First-principles data

Y6MgZn in I4/mmm by r²SCAN → V/N 29.3 Å³ per atom
YRhZn in Pnma by r²SCAN → V/N 18.7 Å³ per atom
Pd4CuSb in C2/m by r²SCAN → V/N 15.3 Å³ per atom
KNaGa2Br8 in R-3 by r2SCAN+rVV10 → V/N 31.1 Å³ per atom
LaMgAuZn2 in Imm2 by r²SCAN → V/N 21.3 Å³ per atom
KTl2InBr6 in R-3 by r2SCAN+rVV10 → V/N 34.7 Å³ per atom
Pr4MgCo in F-43m by r²SCAN → V/N 29.3 Å³ per atom
Sc2MgSiC in P4/mmm by r²SCAN → V/N 16.8 Å³ per atom
YPt4ZnAl2 in R-3m by r²SCAN → V/N 16.8 Å³ per atom
Hf6Zr3N in Cmc21 by r²SCAN → V/N 20.8 Å³ per atom
TaCo3B2 in Imma by r²SCAN → V/N 9.6 Å³ per atom
CrMn2Fe6 in C2/m by r²SCAN → V/N 12.3 Å³ per atom